DFT results

According to HSE06 hybrid DFT, Mg₂Sc₂MoWO₈ [C2/m] (remark: not the ground state; without LO-TO splitting) has a highest Γ-point phonon frequency of 659 cm^-1.
At the BEEF-vdW level, AgCl₃ [R-3m] (remark: without LO-TO splitting) shows a highest Γ-point phonon frequency of 252 cm^-1.
At the DFT (PBEsol) level, BaAl2O4 [C2] (-2.4% uniaxial strain along [001]) (remark: without LO-TO splitting) shows a highest Γ-point phonon frequency of 930 cm^-1.
According to r2SCAN meta-GGA, Y₆Al₂N [Fm-3m] (remark: without LO-TO splitting) has a highest Γ-point phonon frequency of 402 cm^-1.
According to PET-MAD-S 1.6+D3(BJ) (machine-learned potential), InGaI6 [C2] (remark: without LO-TO splitting) has a highest Γ-point phonon frequency of 181 cm^-1.
According to PET-OMAD-S (machine-learned potential), CsCdBiCl₆ [P312] (in the TlCdBiCl₆ lattice) (remark: without LO-TO splitting) has a highest Γ-point phonon frequency of 258 cm^-1.
At the r2SCAN meta-GGA level, HfAl5 [Cmmm] (+2% uniaxial strain along [001], other dimensions held) (remark: without LO-TO splitting) shows a highest Γ-point phonon frequency of 314 cm^-1.
According to MACE-MPA-0 (machine-learned potential), Ca₂TiPbO₆ [Fm-3m] (remark: without LO-TO splitting) has a highest Γ-point phonon frequency of 780 cm^-1.
At the PET-OMat-S (machine-learned potential) level, Hf₂CrN [Immm] (in the Hf₂TiN lattice) (remark: without LO-TO splitting) shows a highest Γ-point phonon frequency of 520 cm^-1.
According to r2SCAN+D4, Al₅P₂As₃ [I-4m2] (P = 6 GPa) (remark: without LO-TO splitting) has a highest Γ-point phonon frequency of 485 cm^-1.
According to PET-MAD-S 1.6 (machine-learned potential), Cs₄Br₃I [Cmmm] (remark: without LO-TO splitting) has a highest Γ-point phonon frequency of 78 cm^-1.
At the r2SCAN meta-GGA level, Ni6BiSb [Cmmm] (remark: without LO-TO splitting) shows a highest Γ-point phonon frequency of 247 cm^-1.